Simulation summary

## hydroxylated α-cristobalite SiO2(101) (single silanols, 4.9 OH/nm²), band of the rock of NH2 bonded to Hf and N (mixed with the twist of NH2 bonded to Hf and N; one mode per cell) at the reacting site after the step O-HfCl3* + N2H4 → O-HfCl2(NHNH2)* + HCl (earlier: HfCl4 binds at O-H and loses Cl as HCl), 1.6 nm² supercell
PBEsol results
remark: not checked against measurements; another conformer than in r2SCAN+rVV10; the product may have lower forms
out-of-plane IR intensity per cell: 0.6 km/mol